compound, case, theory, remark, result
argon–palladium neutral-atom pair in isolation, "pair potential normalized to the Coulomb repulsion of the bare nuclei, lowest electronic state obtained", scalar-relativistic r²SCAN, not checked against measurements, screening function χ at an internuclear separation of 0.6 Å 0.0433; screening function χ at an internuclear separation of 0.7 Å 0.0304; screening function χ at an internuclear separation of 0.8 Å 0.0205; screening function χ at an internuclear separation of 0.9 Å 0.0138; screening function χ at an internuclear separation of 1 Å 0.00951; screening function χ at an internuclear separation of 1.1 Å 0.00666
molybdenum–thallium neutral-atom pair in isolation, "pair potential normalized to the Coulomb repulsion of the bare nuclei, lowest electronic state obtained", scalar-relativistic r²SCAN, not checked against measurements, screening function χ at an internuclear separation of 0.4 Å 0.0635; screening function χ at an internuclear separation of 0.45 Å 0.0498; screening function χ at an internuclear separation of 0.5 Å 0.0396; screening function χ at an internuclear separation of 0.6 Å 0.0262; screening function χ at an internuclear separation of 0.7 Å 0.0178; screening function χ at an internuclear separation of 0.8 Å 0.0121
an isolated pair of neutral Pd atoms, "lowest electronic state found, the interaction energy over the bare nuclei's repulsion", scalar-relativistic r²SCAN, not checked against measurements, screening function χ at an internuclear separation of 1.4 Å 0.00159; screening function χ at an internuclear separation of 1.5 Å 0.00105; screening function χ at an internuclear separation of 1.6 Å 0.000664; screening function χ at an internuclear separation of 1.8 Å 0.000218; screening function χ at an internuclear separation of 2 Å 1.2e-05; screening function χ at an internuclear separation of 2.2 Å -7.91e-05
strontium–cadmium neutral-atom pair in isolation, "pair potential normalized to the Coulomb repulsion of the bare nuclei, lowest electronic state obtained", scalar-relativistic r²SCAN, not checked against measurements, screening function χ at an internuclear separation of 1.3 Å 0.00310; screening function χ at an internuclear separation of 1.4 Å 0.00230; screening function χ at an internuclear separation of 1.5 Å 0.00173; screening function χ at an internuclear separation of 1.6 Å 0.00131; screening function χ at an internuclear separation of 1.8 Å 0.000782; screening function χ at an internuclear separation of 2 Å 0.000485
an isolated pair of neutral Ca and Ru atoms, "lowest electronic state found, the interaction energy over the bare nuclei's repulsion", scalar-relativistic r²SCAN, not checked against measurements, screening function χ at an internuclear separation of 1.2 Å 0.00377; screening function χ at an internuclear separation of 1.3 Å 0.00241; screening function χ at an internuclear separation of 1.4 Å 0.00145; screening function χ at an internuclear separation of 1.5 Å 0.000798; screening function χ at an internuclear separation of 1.6 Å 0.000373; screening function χ at an internuclear separation of 1.8 Å -5.13e-05
helium–barium neutral-atom pair in isolation, "pair potential normalized to the Coulomb repulsion of the bare nuclei, lowest electronic state obtained", scalar-relativistic r²SCAN, not checked against measurements, screening function χ at an internuclear separation of 0.35 Å 0.146; screening function χ at an internuclear separation of 0.4 Å 0.121; screening function χ at an internuclear separation of 0.45 Å 0.102; screening function χ at an internuclear separation of 0.5 Å 0.0873; screening function χ at an internuclear separation of 0.6 Å 0.0640; screening function χ at an internuclear separation of 0.7 Å 0.0468
an isolated pair of neutral P and Au atoms, "lowest electronic state found, the interaction energy over the bare nuclei's repulsion", scalar-relativistic r²SCAN, not checked against measurements, screening function χ at an internuclear separation of 2 Å -0.000295
an isolated pair of neutral Nb and Hf atoms, "lowest electronic state found, the interaction energy over the bare nuclei's repulsion", scalar-relativistic r²SCAN, not checked against measurements, screening function χ at an internuclear separation of 0.8 Å 0.0110; screening function χ at an internuclear separation of 0.9 Å 0.00744; screening function χ at an internuclear separation of 1 Å 0.00498
phosphorus–gallium neutral-atom pair in isolation, "pair potential normalized to the Coulomb repulsion of the bare nuclei, lowest electronic state obtained", scalar-relativistic r²SCAN, not checked against measurements, screening function χ at an internuclear separation of 1.8 Å -9.35e-05; screening function χ at an internuclear separation of 2 Å -0.000544
lithium–selenium neutral-atom pair in isolation, "pair potential normalized to the Coulomb repulsion of the bare nuclei, lowest electronic state obtained", scalar-relativistic r²SCAN, not checked against measurements, screening function χ at an internuclear separation of 1.4 Å 0.00334; screening function χ at an internuclear separation of 1.5 Å 0.00153; screening function χ at an internuclear separation of 1.6 Å 9.32e-05; screening function χ at an internuclear separation of 1.8 Å -0.00206; screening function χ at an internuclear separation of 2 Å -0.00360
hydrogen–palladium neutral-atom pair in isolation, "pair potential normalized to the Coulomb repulsion of the bare nuclei, lowest electronic state obtained", scalar-relativistic r²SCAN, not checked against measurements, screening function χ at an internuclear separation of 0.25 Å 0.227; screening function χ at an internuclear separation of 0.3 Å 0.187; screening function χ at an internuclear separation of 0.35 Å 0.153; screening function χ at an internuclear separation of 0.4 Å 0.123; screening function χ at an internuclear separation of 0.45 Å 0.0990; screening function χ at an internuclear separation of 0.5 Å 0.0791
an isolated pair of neutral Ne and Lu atoms, "lowest electronic state found, the interaction energy over the bare nuclei's repulsion", scalar-relativistic r²SCAN, not checked against measurements, screening function χ at an internuclear separation of 2 Å 0.000216; screening function χ at an internuclear separation of 2.2 Å 0.000129; screening function χ at an internuclear separation of 2.4 Å 8.5e-05; screening function χ at an internuclear separation of 2.6 Å 5.45e-05; screening function χ at an internuclear separation of 2.8 Å 3.51e-05; screening function χ at an internuclear separation of 3 Å 2.19e-05
phosphorus–barium neutral-atom pair in isolation, "pair potential normalized to the Coulomb repulsion of the bare nuclei, lowest electronic state obtained", scalar-relativistic r²SCAN, not checked against measurements, screening function χ at an internuclear separation of 0.25 Å 0.180; screening function χ at an internuclear separation of 0.3 Å 0.144; screening function χ at an internuclear separation of 0.35 Å 0.113; screening function χ at an internuclear separation of 0.4 Å 0.0907; screening function χ at an internuclear separation of 0.45 Å 0.0740; screening function χ at an internuclear separation of 0.5 Å 0.0616
krypton–rubidium neutral-atom pair in isolation, "pair potential normalized to the Coulomb repulsion of the bare nuclei, lowest electronic state obtained", scalar-relativistic r²SCAN, not checked against measurements, screening function χ at an internuclear separation of 0.7 Å 0.0246; screening function χ at an internuclear separation of 0.8 Å 0.0177; screening function χ at an internuclear separation of 0.9 Å 0.0132; screening function χ at an internuclear separation of 1 Å 0.0100; screening function χ at an internuclear separation of 1.1 Å 0.00765; screening function χ at an internuclear separation of 1.2 Å 0.00591
zinc–molybdenum neutral-atom pair in isolation, "pair potential normalized to the Coulomb repulsion of the bare nuclei, lowest electronic state obtained", scalar-relativistic r²SCAN, not checked against measurements, screening function χ at an internuclear separation of 0.3 Å 0.133; screening function χ at an internuclear separation of 0.35 Å 0.105; screening function χ at an internuclear separation of 0.4 Å 0.0828; screening function χ at an internuclear separation of 0.45 Å 0.0664; screening function χ at an internuclear separation of 0.5 Å 0.0544; screening function χ at an internuclear separation of 0.6 Å 0.0350
manganese–hafnium neutral-atom pair in isolation, "pair potential normalized to the Coulomb repulsion of the bare nuclei, lowest electronic state obtained", scalar-relativistic r²SCAN, not checked against measurements, screening function χ at an internuclear separation of 0.7 Å 0.0175; screening function χ at an internuclear separation of 0.8 Å 0.0111; screening function χ at an internuclear separation of 0.9 Å 0.00707